Within r²SCAN, ZrSnN2 (space group R-3m) is found to have a formation energy per atom of -0.66 eV/atom. tin(II) bromide iodide (space group Imma) was studied in r²SCAN+rVV10, where its formation energy per atom equals -0.62 eV/atom.